Calculated properties

H6 Hf1 Mn1 (R-3m) by PBEsol -> heat of formation -0.10 eV/atom
Al3 As3 In2 Sb2 (R3m) by optB88-vdW (remark: doubtful: it includes the strain energy of another functional's geometry) -> heat of formation -0.28 eV/atom
Ca2 Na1 O1 Sb1 (P4/mmm) by LDA -> heat of formation -1.92 eV/atom
O6 Sn1 Ti1 Zn2 (R3) by PBEsol -> heat of formation -1.99 eV/atom
Sb2 Se3 (P21/m) by PBEsol -> heat of formation -0.23 eV/atom [experiment: Sb2 Se3 (orthorhombic, Pnma): formation enthalpy -127.6 kJ/mol (298 K)]
F7 K1 Sc2 (Cmmm) by SevenNet-0+D3(BJ) (machine-learned potential) -> heat of formation -3.78 eV/atom
C4 Mo3 Ti4 Zr1 (R3m) by r2SCAN+SOC -> heat of formation -0.50 eV/atom
Cd1 Hg2 Se3 (P3m1) by WC (remark: doubtful: it includes the strain energy of another functional's geometry) -> heat of formation -0.33 eV/atom